DFT results

Hf<sub>3</sub>MnRu<sub>2</sub> [P4/mmm] by r2SCAN => resistivity–mean free path product along the worst axis 76.7 ×10⁻¹⁶ Ω m²
β-Er(BH<sub>4</sub>)<sub>3</sub> by r2SCAN shifted to the HSE06 gap => absorption threshold for vertical transitions at α = 10 μm⁻¹ 6.14 eV, absorption coefficient at 589 nm from direct transitions 0.00 per μm, ideal solar cell efficiency for a 0.5 μm thick absorber with direct absorption only 0.0 %